FeRuCo$_6$Ni$_6$ (#38)
functional: r²SCAN
computed VBM–CBM gap: 0.00 eV

Ta$_2$NiGe (#11), (001) surface, 13.1 Å thick layer
functional: HSE
computed VBM–CBM gap: 0.00 eV